1. tetragonal MgSc4Y5 (space group P4/mmm), (101) facet, 10.2 Å film: HSEsol (remark: doubtful: it includes the strain energy of another functional's geometry) E_surf 1.13 J/m^2